Simulation summary

amorphous InGaZnO4 of low density (4.75 g/cm³), In atom (with a share of the trapped electrons; neighbours O at 2.13, 2.16, 2.16 and 2.20 Å; nearest metal In at 2.84 Å; 1.89 Å from the defect) at an O vacancy holding one H (charge -1; as H on metal; the missing O was bonded to 3 In; nearest metals In at 1.6 Å, In at 1.9 Å, In at 2.1 Å, Zn at 3.0 Å and Zn at 3.3 Å)
functional: HSE06 on r2SCAN geometries
remark: such values missed their lab check, which had only other elements; a learned potential made the glass; it may ionize in a larger cell; metals trap two of the electrons, and in HSE06 such forms are almost never as stable as charge +1; the sign means little, as η is near 1
C_Q(¹¹⁵In): 140 MHz
electric field gradient asymmetry parameter: 0.97